DFT results

tin-doped ZrO₂ in the polar Pca2_1 phase, Sn on 6.25% of cation sites, (001) film, -2% biaxial strain, one Zr₃₀Sn₂O₆₄ SQS by LDA (remark: not checked against measurements) => calculated bandgap energy (counting any defect levels) 3.71 eV
8-formula-unit perovskite SrZrO₃ cell containing 1 Sc and 1 Ta in place of Zr atoms, most stable configuration found, cell and ions fully relaxed, P-1 symmetry by DD-PBE0 on r²SCAN+rVV10 geometries (remark: not checked against measurements) => calculated bandgap energy 5.34 eV
sphalerite-type AlN with Mg and Ge occupying 12.5% and 12.5% of the cation sublattice, respectively, zero stress, one Al₃₆Mg₆Ge₆N₄₈ special quasirandom structure (SQS) by HSE06 on r²SCAN+rVV10 geometries (remark: this method missed its lab check) => calculated bandgap energy (counting any defect levels) 3.69 eV
Li-Si co-doped wurtzite GaN with 8.33% Li and 16.7% Si on the cation sites, zero stress, one Ga₃₆Si₈Li₄N₄₈ special quasirandom structure (SQS) by HSE06 on r²SCAN+rVV10 geometries (remark: this method missed its lab check) => calculated bandgap energy (counting any defect levels) 2.46 eV
(110)-oriented 180° domain boundary in polar orthorhombic ZrO₂, space group Pca2_1, a twin that exchanges a and b, by the operation (b,a,-c) by HSE06 on r²SCAN+rVV10 geometries (remark: not checked against measurements) => calculated bandgap energy (of a single domain, on the supercell's k-mesh) 5.56 eV, calculated bandgap energy (with the walls, on the supercell's k-mesh) 5.39 eV, VBM shift relative to a single domain 0.13 eV, conduction band edge energy referenced to the single-domain conduction band edge -0.04 eV
antipolar Pbca-HfO₂ with 6.25% of the host cations replaced by lanthanum and 1.56% of the oxygen sites left vacant to compensate, Hf₃₀La₂O₆₃ SQS supercell, one configuration, matched to the polar phase's (111) plane at +1% biaxial strain, own lowest-energy orientation by HSE06 on r²SCAN+rVV10 geometries (remark: not checked against measurements) => calculated bandgap energy (counting any defect levels) 5.32 eV
(Nb, N) co-substituted perovskite SrZrO₃ (1 Nb on Zr sites and 1 N on O sites per 8 formula units), lowest in energy of the arrangements tried, cell shape and volume relaxed, space group P1 by r²SCAN+rVV10 (remark: not checked against measurements) => calculated bandgap energy 3.11 eV
(Nb, N) co-substituted perovskite BaTiO₃ (1 Nb on Ti sites and 1 N on O sites per 8 formula units), most stable of the configurations tested, unstressed, monoclinic Cm by LDA (remark: not checked against measurements) => calculated bandgap energy 1.67 eV